Computed values

Within MS-PBEl, La3Ru2Ge3 (C2/m) (remark: doubtful: it includes the strain energy of another functional's geometry) is found to have a formation enthalpy of -0.63 eV per atom.
FeB-type HfSi was studied in DFT-r2SCAN, where its formation enthalpy equals -0.85 eV per atom. In the lab, it shows a formation enthalpy of -0.737 eV/atom (298 K, listed as formation energy).
Y2Nb3FeGe4 (C222) was studied in DFT-r2SCAN, where its formation enthalpy equals -0.59 eV per atom.
Within r2SCAN+rVV10, Ta6NiPt (Pm-3) is found to have a formation enthalpy of -0.27 eV per atom.
Within DFT-PBEsol, MoGa (Pm-3m) is found to have a formation enthalpy of 0.14 eV per atom.
Mg2CdCl6 (C2/m) was studied in r2SCAN+D3(BJ), where its formation enthalpy equals -1.92 eV per atom.
MgAg2SnS4 (I222) was studied in DFT-HSE06, where its formation enthalpy equals -0.59 eV per atom.
Fe2Ni9As (P4/mmm) was studied in DFT-PBEsol, where its formation enthalpy equals -0.12 eV per atom.
Within DFT-PBEsol, Ga2InNAs2 (P3m1) is found to have a formation enthalpy of 0.03 eV per atom.
Within SevenNet-0 (machine-learned potential), VMnAl2 (P4/mmm) is found to have a formation enthalpy of -0.23 eV per atom.
Within PET-OMAD-S (machine-learned potential), ScBN2 (R3m) is found to have a formation enthalpy of -0.80 eV per atom.
Within DFT-r2SCAN, Cs3TaS4 (I-42m) is found to have a formation enthalpy of -1.41 eV per atom.